{"compound": "silicon (Si)", "system": "platinum-carbon pair (Pt_Si–Cᵢ), charge -1, spin 1/2, about Cs symmetry, nucleus: Si with 4 Si at 2.34 to 2.36 Å, 5.27 Å from the atom with the most spin, mean of 2 alike", "method": "r2SCAN on HSE06 geometries", "remark": "the isotropic part lacks core polarization", "Si-29 contact hyperfine constant [MHz]": -14.9, "A_dip(²⁹Si) (A∥ = A_iso + 2A_dip) [MHz]": -1.48}